DFT results

According to r²SCAN, SrF2 (Fm-3m, No. 225) (CaF2 prototype, tensile axis ∥ [100], all other σ_ij = 0) (remark: not checked against measurements; approximate; only a few wavevectors were tested) has a true stress at the onset of the first instability (soft phonon mode) of 15.5 GPa and an engineering strain at which the crystal first becomes unstable in tension of 15.4 %.

At the r²SCAN level, Mg on In's site next to W on In's site in bixbyite In2O3 (Ia-3) (charge +2, on the In site with 6 O at 2.18 Å and the In site with 6 O at 2.13 to 2.23 Å) shows a Bader atomic charge at a single In site (distance to defect centre: 4.3 Å) of 1.93 e, a Bader atomic charge at a single In site (distance to defect centre: 4.4 Å) of 1.93 e and a Bader atomic charge at a single In site (distance to defect centre: 4.9 Å) of 1.93 e.

At the HSE06-D3(BJ)//r2SCAN+rVV10 level, the reaction In(CH3)2* → InCH3* + CH3* (decomposition of an adsorbed fragment; the group's CH3 moves to a surface Ga atom that is three or more bonds from its site, and its In atom bonds to a surface Ga atom that is three or more bonds from its site) at two bonded surface atoms (Ga-CH3 and P-In(CH3)2) on otherwise clean GaP(110) surface (1.25 nm² simulation cell) (remark: r2SCAN+rVV10 missed its lab check on barriers) shows a forward activation energy of 0.51 eV and an E_a,rev of 0.28 eV.

At the r²SCAN level, an In atom (bonded to 5 O; 3.53 Å from the defect) at interstitial H (charge -1; as H on metal; nearest metals Zn at 1.6 Å, Zn at 1.7 Å, Zn at 2.7 Å, In at 2.9 Å and Zn at 3.2 Å) in amorphous InZnO_x (In/Zn = 1/3) (remark: such values missed their lab check, which had only other elements; a learned potential made the glass; usually not the lowest form at this charge; includes a lasting rearrangement of the glass) shows a ¹¹⁵In nuclear quadrupole coupling constant (C_Q) of -117 MHz and an EFG asymmetry parameter η of 0.49.

According to HISS, near-interfacial O_i defect in an a-HfO2/a-Al2O3 stack (in a-Al2O3, 5.5 Å from interface 1, nearest neighbours 1 Al + 1 O (q = +1) and 3 Al (q = -2), E_F at the top of the a-HfO2 valence band, vs. O2 molecules) (remark: one site in one model; not checked against measurements) has a defect formation energy in charge state +1 of -0.10 eV, a defect formation energy in charge state 0 of 1.42 eV and a defect formation energy in charge state -1 of 3.75 eV.

At the r2SCAN+rVV10 on rescaled rev-vdW-DF2 geometries level, the outward Si diffusion step at the Al3Sc(111) surface terminated by Al and Sc (Si coverage 1.1 nm⁻², lowest-energy subsurface site (depth ≤ 2.15 Å) → lowest-energy adsorption site) (remark: not checked against measurements; metastable, as a structure with a displaced host atom lies lower; the saddle leads to a state with a displaced host atom; not the effective barrier, as the route passes a lower minimum that would trap the atom) shows a saddle-point energy relative to the initial site, ZPE not included of 0.09 eV.

At the RPBE ΔSCF on r2SCAN+rVV10 geometries level, a surface N atom (bonded to 5 Ti, and to B of the adsorbate; level with the adsorbate-free surface's top heavy atom) beside the adsorbed product of the step BCl3 → BCl2* + Cl* on clean (100)-oriented TiN surface (surface concentration Γ = 0.86 nm⁻²) (remark: its lab check passed, but had no case like this; the product may have lower forms) shows a N 1s core-level binding energy (CLBE, Fermi-level reference, aligned to one measured peak) of 397.51 eV and a N 1s chemical shift referenced to the substrate's own N 1s line of 0.29 eV.

At the HSE06 level, Be on Si's site next to vanadium (V, which isn't a vacancy) on Si's site in 4H-SiC (P63mc) (4H polytype, charge -2, spin 1/2, on the hexagonal site of Si and the quasi-cubic site of Si, about Cs symmetry, nucleus: C with 3 Si at 1.86 to 1.87 Å and 1 V at 2.09 Å, 2.09 Å from the atom with the most spin) shows a smallest-magnitude principal component of the carbon-13 HFC tensor of -18.8 MHz, a ¹³C hyperfine tensor eigenvalue with the second-largest absolute value of -20.3 MHz, a largest-magnitude principal component of the carbon-13 HFC tensor of -22.2 MHz and a core contribution to A_iso(¹³C) of 1.93 MHz.

According to r²SCAN, ZnTe (F-43m) with In on 6.25% of the Zn sites (1.1×10²¹ cm⁻³) (periodic array of neutral dopants, at the undoped r2SCAN+rVV10 lattice, no spin-orbit coupling) (remark: not checked against measurements) has a computed undoped host band gap of 1.860 eV.

At the r2SCAN on HSE06 geometries level, Tc on Al's site in wurtzite AlN (P63mc) (charge -2, spin 2, about Cs symmetry, nucleus: Tc with 4 N at 2.13 to 2.28 Å, part of the defect and with the most spin) (remark: transition-metal guests' couplings missed their lab check; the orbital term is left out, and may be large) shows an a_iso for technetium-99 of -133 MHz and a ⁹⁹Tc dipolar hyperfine constant b (A∥ = a + 2b) of 24.4 MHz.

According to DD-RSH-CAM, Pt_In in ordered In0.5Al0.5P (P-4m2, No. 115) has a minimum Pt–P interatomic distance in charge state -2 of 2.34 Å and a platinum displacement from the lattice site in the -2 charge state of 0.03 Å.

At the PBEsol on r2SCAN geometries level, Na_i in HfB2 (P6/mmm, No. 191) (remark: not checked against measurements; may not be converged with the cell's size) shows a dissolution energy of Na, referenced to bulk Na of 12.56 eV.

According to PBEsol on HSE06 geometries, Sb_La in hexagonal La2O3 (P-3m1, No. 164) (charge +1, spin 1/2, about C3v symmetry, nucleus: O with 1 Sb at 1.99 Å and 3 La at 2.44 to 2.45 Å, 1.99 Å from the atom with the most spin) (remark: this charge is never the stable one) has an isotropic part of the ¹⁷O hyperfine tensor of 2.35 MHz, an electron–nuclear dipolar coupling constant T for ¹⁷O (A∥ = A_iso + 2T) of -0.62 MHz, a C_Q(¹⁷O) of -3.86 MHz and a ∫(ρ↑ − ρ↓) dV over the atom's Voronoi cell of 0.000 electrons.

According to r²SCAN, Ir_Ga in ordered Ga0.25Al0.75P (P-43m, No. 215) (ordered alloy) has a minimum Ir–P interatomic distance in charge state +2 of 2.28 Å, an iridium displacement from the lattice site in the +2 charge state of 0.01 Å, a minimum Ir–P interatomic distance in charge state +1 of 2.30 Å, an iridium displacement from the lattice site in the +1 charge state of 0.06 Å, a minimum Ir–P interatomic distance in charge state -1 of 2.34 Å and an iridium displacement from the lattice site in the -1 charge state of 0.00 Å.

According to TASK on r2SCAN geometries, GaSb (F-43m) with Al on 3.12% of the Ga sites (5.5×10²⁰ cm⁻³) (periodic array of neutral dopants, at the undoped r2SCAN+rVV10 lattice, no spin-orbit coupling) (remark: the same calculation in HSE06 missed its lab check) has a computed doping-induced change in the separation of the host-like conduction and valence band edges of 0.059 eV.

According to TASK on r2SCAN geometries, ZnO (P63mc) at a doping level of 2.6×10²¹ cm⁻³ (6.25% substitution of Zn by Pb) (periodic neutral impurities, r2SCAN lattice of the undoped host, spin-orbit coupling neglected) (remark: not checked against measurements; one dopant per cell can't show mixed charge states) has a free carriers per dopant in the host bands of 0.00.